Calculated properties

| formula | symmetry | case | method | mean atomic volume [Å³/atom] |
|---|---|---|---|---|
| ScYAl2N4 | P2/m | - | PET-MAD-S 1.6 (machine-learned potential) | 11 |
| WMoS2Se2 | P3m1 | +1% biaxial strain in the (0001) plane | r2SCAN+rVV10 | 20 |
| rhombohedral ordered Mg$_{0.5}$Cd$_{0.5}$SnO$_3$ | R3 | - | MACE-MPA-0 (machine-learned potential) | 13 |
| orthorhombic VLi$_2$Se$_2$ | Fmm2 | +1% biaxial strain in the (001) plane | DFT-PBEsol | 20 |